{"compound": "barium strontium zirconium oxide BaSr3Zr4O12", "space_group": "Pm", "system": "neutral Va_O defect (site 3 of 8), 40-atom host supercell", "method": "HSE06 hybrid DFT", "calculated width of the largest electronic gap close to EF [eV]": 3.742, "calculated energy gap between occupied and unoccupied states [eV]": 1.325}